crystal & symmetry & system & functional & strain energy [meV atom⁻¹] & σ (uniaxial, tension positive) [GPa] \\
\hline
NbWMo$_5$ & Fmm2 & -0.8% uniaxial deformation along [001] & PET-OMAD-S (machine-learned potential) & 0.650 & -1.719 \\